- alpha-Al2O3 (space group R-3c), Si on Al's site next to interstitial O, charge 0, spin 1/2, about C1 symmetry, nucleus: Si with 6 O at 1.70 to 1.95 Å, part of the defect, 3.72 Å from the atom with the most spin: DD-PBE0 on HSE06 geometries (remark: this charge is never the stable one) N↑ − N↓ in the atom's Voronoi cell 0.004 electrons